## gas-phase dissociation MgCl(NEt2) → Mg(NEt2) + Cl
CCSD(T)//ωB97X-D3(BJ) results
remark: not checked against measurements
bond dissociation energy at 0 K: 4.93 eV

## monoclinic zirconium(IV) oxide, Y–Al complex (Y_Zr–Al_Zr), charge -1, spin 1/2, about C1 symmetry, nucleus: Al with 6 O at 1.86 to 2.12 Å, part of the defect, 1.89 Å from the atom with the most spin
HSE06 results
remark: this charge is never the stable one; the isotropic part lacks core polarization
isotropic ²⁷Al hyperfine coupling a: -13.9 MHz
axial ²⁷Al hyperfine coupling b (A∥ = a + 2b): 0.83 MHz

## HCOOH(ads) → COOH(ads) + H(ads) on Mo(110) at a N(CH3)2 precoverage of 4.5 nm⁻², 1.12 nm² of surface per periodic cell
r²SCAN+rVV10//rev-vdW-DF2 results
remark: not checked against measurements; the layer rearranges into a higher form than its reference, and a lower one may exist
reaction energy (each species adsorbed separately): -0.80 eV

## clean Al(111), C atom (bonded to H, 2 C and Zr; one of 5 alike) of intact adsorbed ZrCp(NMe2)3, coverage 0.91 × 10¹⁴ cm⁻²
r²SCAN on r²SCAN+rVV10 geometries results
remark: partly dissociated, with a bond stretched by over 18%
Bader charge of C (ground state): -0.16 e
Bader charge of C (with the core hole, counting its charge): -1.31 e
adsorbate's gain of Bader electrons with the core hole (which overstates the charge transfer): 0.79
range of the initial-state C 1s shifts over the like atoms (highest less lowest): 0.10 eV